crystal; case; functional; remark; quadrupole coupling C_Q of ⁷¹Ga [MHz]; field-gradient asymmetry η
InGaZnO4 in the amorphous phase; "Ga atom (bonded to 5 O; to 4 O without the defect; 3.93 Å from the defect) at interstitial H (charge -1; as a hydroxyl; nearest metals Zn at 2.2 Å, Ga at 2.4 Å, Ga at 2.6 Å, In at 2.7 Å and Ga at 3.1 Å)"; DFT (r2SCAN); "such values missed their lab check; a learned potential made the glass; the structure isn't a minimum in HSE06; metals trap two of the electrons, and in HSE06 such forms are almost never as stable as charge +1; includes a lasting rearrangement of the glass"; -11.9; 0.49